{"formula": "abstraction NiCl₂(g) + H(g) → NiCl(g) + HCl(g)", "xc": "ωB97X-D3(BJ)", "Ni–Cl bond distance (reacting bond, first reactant) [Å]": 2.07, "Mayer bond order of the first reactant's reacting nickel–chlorine bond": 1.15, "Hirshfeld atomic charge on nickel in reactant 1 [e]": 0.41}
{"formula": "gaseous NiCl(OH)", "case": "name: chloro(hydroxo)nickel", "xc": "ωB97X-D3(BJ)", "interatomic distance d(Ni-Cl) [Å]": 2.079, "interatomic distance d(Ni-O) [Å]": 1.720, "Cl–Ni–O angle [deg]": 174}